According to r²SCAN on HSE06 geometries, Mg on Al's site next to Y on Al's site in α-Al2O3 [R-3c] (charge +1, spin 1, about C1 symmetry, nucleus: Al with 6 O at 1.80 to 2.13 Å, 2.13 Å from the atom with the most spin) has a ²⁷Al nuclear quadrupole coupling constant (NQCC) of 6.44 MHz and a Voronoi spin population of the atom of -0.012 electrons.
At the HSE06 level, Cr_{Al} in wurtzite aluminum nitride [P6_3mc, No. 186] (charge -2, spin 5/2, about C3v symmetry, nucleus: Al with 4 N at 1.81 to 1.92 Å, 3.09 Å from the atom with the most spin, mean of 6 alike) shows a ²⁷Al nuclear quadrupole coupling constant (NQCC) of -7.32 MHz, an asymmetry parameter η of 0.20, a Voronoi spin population of the atom of 0.034 electrons, a s-projected spin magnetization within the atom's PAW sphere of 0.001 electrons, an integrated p spin density inside the atomic PAW sphere of 0.004 electrons and a d-orbital spin population in the atom's PAW sphere of 0.005 electrons.